Computed values

r2SCAN run on BiGaFe₆ [#187], nonmagnetic calculation finished: density of states N(E) averaged over approximately EF ± 0.2 eV = 2.474 states/eV per atom, E − EFM (reference started ferromagnetic) = 1049 meV per Fe atom
LDA run on In₄As₃N [#215] finished: density of states N(E) averaged over approximately EF ± 0.2 eV = 0.092 states/eV per atom